Simulation summary

With rev-vdW-DF2, we obtain for the reaction NH3* → NH2* + H* on Mo(321) precovered with 2.7 CH2CHCH2 per nm² (1.11 nm² cell) (remark: not checked against measurements) a reaction energy with each species adsorbed separately of -1.28 eV.
With r²SCAN+rVV10, we obtain for the band of the Ga-O stretch of OH bonded to Ga (the lower in wavenumber of 2 such; one mode per cell) at the reacting site before the step O-H* + O-AlMe2* → (O)2AlMe* + CH4 (earlier: AlMe3 monomer binds at O-H and loses Me as CH4) on amorphous InGaZnO₄ slab bearing 6.9 OH per square nanometer of surface (simulation cell of 1.2 nm²) (remark: not checked against measurements; one small patch, and a learned potential made the glass; noisy force constants) an IR intensity per cell from the dynamic dipole normal to the surface of 8.1 km/mol.
Calculations on an S atom (bonded to 2 H, and to Ge of the surface) of intact adsorbed H2S on bare Ge(100) in the p(2×2) buckled-dimer reconstruction (surface coverage 0.78 nm⁻²) with HSE06 ΔSCF on r²SCAN+rVV10 geometries (remark: not checked against measurements; less sure, as electrons probably drifted into a level that the hole pulls down) yield a S 2p3/2 CLS relative to S coordinated to 2 H in an isolated H₂S molecule of -0.92 eV.
Calculations on a Fe-for-Ga substitution complexed with a Mg-for-Ga substitution in monoclinic gallium oxide (charge 0, spin 2, on the Ga site with 6 O at a mean 2.00 Å and the Ga site with 6 O at a mean 2.00 Å, about C1 symmetry, nucleus: Ga with 6 O at 1.92 to 2.11 Å, 3.06 Å from the atom with the most spin) with r²SCAN on HSE06 geometries (remark: the isotropic part lacks core polarization; in a test radical the isotropic part was over 25% off the all-electron value) yield an isotropic hf interaction constant a of ⁶⁹Ga of 8.28 MHz and a ⁶⁹Ga anisotropic hyperfine parameter b (A∥ = a + 2b) of 0.88 MHz.